formula & symmetry & theory & cell volume per atom [Å³ per atom] \\
\hline
Ac2S3 & R-3c & DFT-r2SCAN & 32.9 \\
BiCoO(AsO4) & P-1 & r2SCAN+U & 13.4 \\
Gd2AsO5 & P4/n & DFT-r2SCAN & 12.8 \\
MnIrO4 & Cmmm & DFT-r2SCAN & 10.1 \\